Simulation summary

| compound | case | method | remark | result |
|---|---|---|---|---|
| O-doped 2H-MoSe₂ (P63/mmc, 6.25% of Se sites substituted, 2.0×10²¹ cm⁻³) | non-SOC calculation, bulk layered phase, ordered array of charge-neutral dopants, undoped lattice constants from r2SCAN+rVV10 | TASK on r2SCAN+rVV10 geometries | not checked against measurements | valence-band shift ΔEv relative to the undoped crystal, aligned at the host cores 0.175 eV; Bloch character retained by the valence band edge 81 %; percentage contribution of oxygen to the valence band maximum (VBM) 8.5 %; conduction-band shift ΔEc relative to the undoped crystal, aligned at the host cores 0.102 eV; CBM spectral weight 86 %; O contribution to the conduction band minimum 1.1 % |
| rhenium-doped 2H-MoTe₂ (P63/mmc) at a doping level of 2.6×10²⁰ atoms/cm³ (2% Mo-site substitution) | bulk layered crystal, periodic neutral dopants, undoped r2SCAN+rVV10 lattice, site symmetry mm2, no SOC | LAK on r2SCAN+rVV10 geometries | not checked against measurements; another form is close in energy, and other methods may prefer it | valence-band shift ΔEv relative to the undoped crystal, aligned at the host cores -0.011 eV; Bloch character retained by the valence band edge 98 %; percentage contribution of rhenium to the valence band maximum (VBM) 2.9 %; VBM exchange splitting ΔEex (minority − majority) 0.018 eV; conduction-band shift ΔEc relative to the undoped crystal, aligned at the host cores -0.002 eV; CBM spectral weight 95 % |
| Zn2SnO4 (P4122) with Sb on 6.25% of the Sn sites (7.7×10²⁰ cm⁻³) | periodic array of neutral dopants, at the undoped r2SCAN lattice, no spin-orbit coupling | TASK on r2SCAN geometries | not checked against measurements | valence-band shift ΔEv relative to the undoped crystal, aligned at the host cores -0.030 eV; Bloch character retained by the valence band edge 99 %; percentage contribution of antimony to the valence band maximum (VBM) 0.0 %; conduction-band shift ΔEc relative to the undoped crystal, aligned at the host cores -0.122 eV; CBM spectral weight 98 %; Sb contribution to the conduction band minimum 4.5 % |
| rutile GeO₂ (P42/mnm) with Sb at 6.25% of the Ge positions and a dopant density of 2.2 × 10²¹ /cm³ | periodic dopants in charge state q = 0, undoped lattice parameters from r2SCAN, w/o SOC | HSE06 on r2SCAN geometries | not checked against measurements | valence-band shift ΔEv relative to the undoped crystal, aligned at the host cores -0.106 eV; Bloch character retained by the valence band edge 99 %; percentage contribution of antimony to the valence band maximum (VBM) 0.0 %; conduction-band shift ΔEc relative to the undoped crystal, aligned at the host cores -0.366 eV; CBM spectral weight 98 %; Sb contribution to the conduction band minimum 8.5 % |
| heavily cadmium-doped GaAlAs₂ (P-4m2) with 12.5% aluminum-site substitution (1.4×10²¹ cm⁻³) | ordered alloy, periodically repeated neutral dopants, lattice constants fixed at the undoped r2SCAN values, no SOC | TASK on r2SCAN geometries | not checked against measurements | valence-band shift ΔEv relative to the undoped crystal, aligned at the host cores 0.216 eV; Bloch character retained by the valence band edge 86 %; percentage contribution of cadmium to the valence band maximum (VBM) 5.4 %; conduction-band shift ΔEc relative to the undoped crystal, aligned at the host cores 0.082 eV; CBM spectral weight 97 %; Cd contribution to the conduction band minimum 0.5 % |
| InSb (F-43m) with Hg on 3.12% of the In sites (4.5×10²⁰ cm⁻³) | periodic array of neutral dopants, at the undoped r2SCAN+rVV10 lattice, no spin-orbit coupling | HSE06 on r2SCAN geometries | not checked against measurements | valence-band shift ΔEv relative to the undoped crystal, aligned at the host cores 0.097 eV; Bloch character retained by the valence band edge 97 %; percentage contribution of mercury to the valence band maximum (VBM) 1.7 %; conduction-band shift ΔEc relative to the undoped crystal, aligned at the host cores 0.033 eV; CBM spectral weight 100 %; Hg contribution to the conduction band minimum 1.2 % |
| cubic In₂O₃ (space group Ia-3) in which La replaces 1.56% of the In atoms (4.8×10²⁰ cm⁻³) | periodic neutral impurity centers of point group 2, first coordination shell of 6 O, pristine r2SCAN lattice vectors, non-SOC calculation | TASK on r2SCAN geometries | not checked against measurements; another form is close in energy, and other methods may prefer it | valence-band shift ΔEv relative to the undoped crystal, aligned at the host cores -0.009 eV; Bloch character retained by the valence band edge 98 %; percentage contribution of lanthanum to the valence band maximum (VBM) 1.4 %; conduction-band shift ΔEc relative to the undoped crystal, aligned at the host cores 0.057 eV; CBM spectral weight 97 %; La contribution to the conduction band minimum 0.2 % |
| InGaZnO₄ (R3m) containing 3.1×10²¹ cm⁻³ of Sb_Ga defects (25% of Ga sites) | crystal with separate Ga and Zn layers, neutral dopants in a periodic supercell, undoped r2SCAN lattice parameters, Cs site symmetry, without SOC | HSE06 on r2SCAN geometries | not checked against measurements | valence-band shift ΔEv relative to the undoped crystal, aligned at the host cores -0.041 eV; Bloch character retained by the valence band edge 80 %; percentage contribution of antimony to the valence band maximum (VBM) 0.6 %; conduction-band shift ΔEc relative to the undoped crystal, aligned at the host cores 0.884 eV; CBM spectral weight 67 %; Sb contribution to the conduction band minimum 8.9 % |
| phosphorus-doped P6₃mc ZnO with 1.39% substitution on the zinc sublattice (5.9×10²⁰ dopant atoms/cm³) | periodic doping, neutral charge state, lattice vectors held at pristine r2SCAN values, 3m symmetry at the dopant, SOC off | TASK on r2SCAN geometries | not checked against measurements | valence-band shift ΔEv relative to the undoped crystal, aligned at the host cores 0.022 eV; Bloch character retained by the valence band edge 87 %; percentage contribution of phosphorus to the valence band maximum (VBM) 0.0 %; conduction-band shift ΔEc relative to the undoped crystal, aligned at the host cores -0.154 eV; CBM spectral weight 96 %; P contribution to the conduction band minimum 0.7 % |
| F-43m GaSb containing 5.5×10²⁰ cm⁻³ of Tl_Ga defects (3.12% of Ga sites) | periodically arranged neutral impurities, cell dimensions from r2SCAN+rVV10 for the undoped crystal, no spin-orbit interaction | LAK on r2SCAN geometries | not checked against measurements | valence-band shift ΔEv relative to the undoped crystal, aligned at the host cores 0.032 eV; Bloch character retained by the valence band edge 98 %; percentage contribution of thallium to the valence band maximum (VBM) 1.3 %; conduction-band shift ΔEc relative to the undoped crystal, aligned at the host cores -0.005 eV; CBM spectral weight 100 %; Tl contribution to the conduction band minimum 1.1 % |
| F-43m GaAs containing 6.9×10²⁰ cm⁻³ of Sb_As defects (3.12% of As sites) | periodic dopants in charge state q = 0, undoped lattice parameters from r2SCAN, w/o SOC | LAK on r2SCAN geometries | not checked against measurements | valence-band shift ΔEv relative to the undoped crystal, aligned at the host cores 0.047 eV; Bloch character retained by the valence band edge 98 %; percentage contribution of antimony to the valence band maximum (VBM) 6.1 %; conduction-band shift ΔEc relative to the undoped crystal, aligned at the host cores 0.022 eV; CBM spectral weight 91 %; Sb contribution to the conduction band minimum 0.4 % |